r2SCAN+rVV10 gives BiF3 (bismuth fluoride) (P63/mmc, No. 194) a net magnetic moment of 0.00 μB/atom.
r²SCAN predicts that LaFeN2 (lanthanum iron nitride) (P4/mmm, No. 123) has a net magnetic moment of 0.00 μB/atom.
r²SCAN predicts that TiGeO4 (Cmcm, No. 63) has a net magnetic moment of 0.00 μB/atom.
r²SCAN predicts that ScPdIn intermetallic (P-62m, No. 189) has a net magnetic moment of 0.00 μB/atom.
r2SCAN+rVV10 gives Sr2CuSbBr2 (R3m, No. 160) a net magnetic moment of 0.00 μB/atom.
HSE predicts that RbCO2Cl (C2/m, No. 12) has a net magnetic moment of 0.00 μB/atom.
r²SCAN predicts that Sr3Cu2Be2As4 (strontium copper beryllium arsenide) (P-3m1, No. 164) has a net magnetic moment of 0.00 μB/atom.
r2SCAN+rVV10 gives TlRu3Te3 (thallium ruthenium telluride) (P63/m, No. 176) a net magnetic moment of 0.00 μB/atom.
r²SCAN gives Na2CO3 (Cc, No. 9) a net magnetic moment of 0.00 μB/atom.
r²SCAN gives Zr2Zn intermetallic (I4/mmm, No. 139) a net magnetic moment of 0.00 μB/atom.
r²SCAN gives Ba5Tl2In3Sn intermetallic (P-6m2, No. 187) a net magnetic moment of 0.00 μB/atom.
vdW-DF3-opt2 gives Hg(NH2)Cl (Pmma) a net magnetic moment of 0.00 μB/atom.
r2SCAN+rVV10 gives K2PdP2 (potassium palladium phosphide) (Cmcm, No. 63) a net magnetic moment of 0.00 μB/atom.
r²SCAN gives KAsF6 (F-43m, No. 216) a net magnetic moment of 0.00 μB/atom.
r2SCAN+rVV10 predicts that CaGe2As2S2 (P-3m1, No. 164) has a net magnetic moment of 0.00 μB/atom.
r²SCAN gives TaOs intermetallic (P4/mmm, No. 123) a net magnetic moment of 0.00 μB/atom.
r2SCAN+rVV10 gives Ba2BiSb2 (barium bismuth antimonide) (Immm, No. 71) a net magnetic moment of 0.00 μB/atom.
r2SCAN+rVV10 predicts that LiTi2N3 (Cmcm) has a net magnetic moment of 0.00 μB/atom.
r²SCAN gives Cd2Al3O6 (cadmium aluminum oxide) (I-43m, No. 217) a net magnetic moment of 0.00 μB/atom.
r2SCAN+rVV10 predicts that CsBSe2 (C2/c, No. 15) has a net magnetic moment of 0.00 μB/atom.
r2SCAN+rVV10 predicts that RbFeSe2 (rubidium iron selenide) (C2/c, No. 15) has a net magnetic moment of 0.00 μB/atom.
r²SCAN gives BaPd intermetallic (Fm-3m, No. 225) a net magnetic moment of 0.00 μB/atom.
r2SCAN+D4 gives TaNbNF7 (P21, No. 4) a net magnetic moment of 0.00 μB/atom.
r²SCAN gives Ca2Tl5Bi intermetallic (I4/mmm, No. 139) a net magnetic moment of 0.00 μB/atom.